Computed values

formula & symmetry & case & functional & mean transverse strain ε_trans [%] \\
\hline
Pt6GeSi2 & #189 & -2% uniaxial strain along [11-20] & GGA-PBEsol & 0.972 \\
GdCo3B2 & #191 & +1.5% uniaxial strain along [0001] & GGA-PBEsol & -0.482 \\
ordered Ga0.5Al0.5P & #160 & -3% uniaxial strain along [1-100] & GGA-PBE & 0.729 \\
CdZnS2 & P-4m2 & -1% uniaxial strain along [110] & DFT-LDA & 0.405 \\